Simulation summary

amorphous In-Ga mixed oxide with a molar In-to-Ga ratio of 2:1, O atom (bonded to 1 In and 2 Ga at 1.82 to 2.14 Å), melt-quench model no. 5, without defects | LAK on r2SCAN geometries (remark: such values missed their lab check; a learned potential made the glass; the sign means little, as η is near 1) | ¹⁷O quadrupole coupling constant (C_Q): 3.88 MHz